Computed values

formula, space group, functional, formation energy [eV per atom]
Sr2PdTiO6, Fm-3m, r²SCAN, -2.53
Ca2IrZn6, P-3m1, r²SCAN, -0.33